First-principles data

Q: What does PBE0-D3(BJ)//ωB97X-D3(BJ) give for gaseous InH2(OMe) (name: dihydrido(methoxo)indium) (remark: not checked against measurements)?
A: The vertical ionization energy is 9.46 eV, the adiabatic ionization energy is 8.60 eV, the vertical electron affinity is 0.18 eV, the adiabatic electron affinity is 0.72 eV and the anion vertical detachment energy is 1.52 eV.

Q: What does r2SCAN give for an In atom (bonded to 5 O; 2.78 Å from the defect) at interstitial H (charge -1; as H on metal; nearest metals In at 1.8 Å, Zn at 2.3 Å, In at 2.8 Å, Zn at 3.0 Å and Zn at 3.1 Å) in non-crystalline In–Ga–Zn oxide with [In]:[Ga]:[Zn] = 4:2:3 (remark: such values missed their lab check, which had only other elements; a learned potential made the glass; usually not the lowest form at this charge)?
A: The quadrupole coupling C_Q of ¹¹⁵In is 119 MHz and the field-gradient asymmetry η is 0.59.

Q: What does transition-state theory with Eckart tunneling on ωB97M-V//ωB97X-D3(BJ) give for the gas-phase oxidative addition Ir(EtCp) + NH3 → IrH(EtCp)(NH2) (remark: this method missed its lab check on rates; in ωB97M-V at 300 °C it's limited by collisions, so only an upper bound; needs a change of spin, so may be far slower; overstated, as the saddle lies below the reactants; may be far slower at low pressure; strong spin-orbit coupling is left out)?
A: The log10 of the reaction probability per collision (100 °C, triplet path, high-pressure limit) is 0.0, the log10 of the reaction probability per collision (200 °C, triplet path, high-pressure limit) is 0.0, the log10 of the reaction probability per collision (300 °C, triplet path, high-pressure limit) is 0.0 and the log10 of the reaction probability per collision (400 °C, triplet path, high-pressure limit) is -0.2.

Q: What does r2SCAN give for a K interstitial defect in monoclinic hafnium(IV) oxide (P21/c) (remark: this charge state isn't settled)?
A: The Bader charge of the K atom (defect charge +1) is 0.69 e and the Bader charge of the K atom (defect charge -1) is 0.56 e.

Task: estimate the RPBE//r2SCAN+rVV10 result for the reaction Si2H6(g) → SiH3* + SiH3* (dissociative adsorption) at the two atoms of one dimer (bare Si and bare Si) on Si(001)-(2×1) with H on the surrounding sites and one Ga atom in the nearest non-bonded equivalent top-layer site (Ga not H-terminated, 2.36 nm² slab cell) (remark: not checked against measurements).
Answer: adsorption energy before reaction (negative if bound) 0.17 eV and reaction energy (from the separated reactants to the product) -1.90 eV

Task: estimate the HSE06 result for an O interstitial defect in molybdenite (moly disulfide) (P63/mmc).
Answer: distance from the O atom to its nearest neighbour, S (charge 0) 1.46 Å

Task: estimate the harmonic transition-state theory on RPBE//rev-vdW-DF2 result for the elementary step SiHF3* + * → SiHF2* + F* on Rh(211) (remark: it probably has a faster way to split; DFT didn't follow the whole path; the reactant is unbound in this method, so this means little).
Answer: log10 of the forward rate constant in s⁻¹ (200 °C) 3.0, log10 of the forward rate constant in s⁻¹ (300 °C) 4.6 and log10 of the forward rate constant in s⁻¹ (400 °C) 5.7

Q: What does HSE06 give for interstitial Pt in MgO (Fm-3m)?
A: The distance from the Pt atom to its nearest neighbour, O (charge +2) is 1.93 Å, the distance from the Pt atom to its nearest neighbour, O (charge +1) is 1.95 Å and the distance from the Pt atom to its nearest neighbour, O (charge 0) is 1.95 Å.

Q: What does B3LYP-D4/C-PCM give for the first transition state in the aqueous cleavage of the Si-O bond of Si(OH)3-OSO2OH (a cluster model of SiO2 in sulfuric acid) by water (3 further explicit waters, in pure water, associative path; at this point: Si-O forms)?
A: The Si-O distance (bond to the leaving group) is 1.712 Å, the magnitude of the imaginary frequency is 123 cm-1, the Si-O distance (forming bond) is 2.327 Å and the angle between the forming bond and the bond to the leaving group is 175 degrees.

Task: estimate the r2SCAN+rVV10 result for polar orthorhombic (Pca21) Hf0.5Zr0.5O2 with Sr on 6.25% of the cation sites and compensating vacancies on 3.12% of the O sites ((001) film, 0% biaxial strain, one Hf15Zr15Sr2O62 SQS) (remark: not checked against measurements).
Answer: mean static permittivity (at fixed strain) 23.2, static permittivity normal to the film (at fixed strain) 25.4, mean optical permittivity 4.77, static permittivity along the long axis a (at fixed strain) 20.8, static permittivity along b (at fixed strain) 23.4 and static permittivity along the polar axis c (at fixed strain) 25.4

Q: What does ωB97M-V/SMD//B3LYP-D4 give for the intermediate in the aqueous cleavage of the Ti-O bond of Ti(OH)3-OTi(OH)3 (a cluster model of TiO2) by H2SO4 (3 further explicit waters, etchant at 1 mol/L, its parts already together, a path on which the metal first binds the new group; at this point: with the bond whole and a new group other than water on the metal)?
A: The Ti-O Wiberg bond order (bond to the leaving group) is 0.47, the intrinsic atomic orbital charge on the central Ti is 1.49 e and the intrinsic atomic orbital charge on the leaving O is -0.76 e.

Q: What does r2SCAN+rVV10 give for one CO2 molecule in amorphous C96H54 (a-C:H, [H] = 36 at.%) (static geometry at the minimum-energy site of one simulation cell, centre 2.69 Å from the closest atom of the guest-free glass, closest contact O···H = 2.46 Å) (remark: the glass is a bond-switching model; for the intact gas, which may also react with the glass)?
A: The Bader charge of the molecule is -0.04 e, the longest bond length in the molecule is 1.170 Å, the largest displacement of an atom of the glass is 0.06 Å and the strain energy of the glass is 0.01 eV.

Q: What does HISS give for one N atom replacing one O atom in amorphous In-Ga-Zn oxide (In:Ga:Zn atomic ratio 1:1:4) (O site originally coordinated by two Zn at 1.97 and 1.97 Å and two In at 2.08 and 2.48 Å) (remark: a learned potential made the glass; not checked against measurements, and a related check on crystals missed; a single hole may be bound too weakly; one site in one model)?
A: The effective correlation energy U is 0.15 eV.

Task: estimate the LAK on r2SCAN geometries result for an In atom (neighbours O at 2.13, 2.13, 2.21, 2.21 and 2.26 Å; nearest metal Zn at 3.11 Å; 4.39 Å from the defect) at an O vacancy holding two H (charge +1; as H2; the missing O was bonded to 2 In and 1 Ga; nearest metals In at 2.1 Å, Ga at 2.3 Å, In at 3.0 Å, Ga at 3.7 Å and Ga at 3.8 Å) in amorphous form of InGaZnO4 (remark: a learned potential made the glass; it may ionize in a larger cell; this form is never the stable one in HSE06).
Answer: net s spin on the atom (in its PAW sphere) 0.003 electrons, net p spin on the atom (in its PAW sphere) 0.000 electrons and net d spin on the atom (in its PAW sphere) 0.000 electrons

Task: estimate the r2SCAN+rVV10 result for one Sn atom on a perfect, vacancy-free 1T-PtS2 ML sheet (freestanding) (remark: not checked against measurements; a trap on the path costs more to leave).
Answer: barrier to pass through the sheet from where it lands 2.58 eV

Q: What does HSE06 + Boltzmann transport with a constant mean free path give for CaCu4Al8 (I4/mmm) (geometry optimized at the r²SCAN level) (remark: the same calculation in r2SCAN missed its lab check)?
A: The apparent carrier density from the size of the mean Hall coefficient at 295 K is 1.97 ×10²² cm⁻³ and the Hall mobility at 295 K per nm of mean free path is 1.71 cm²/(V s).